{"compound": "Na9Pb4", "space_group": "Cmcm", "method": "DFT-LDA", "mean density of states in a window of roughly ±0.4 eV centred on EF [states/eV per atom]": 0.291}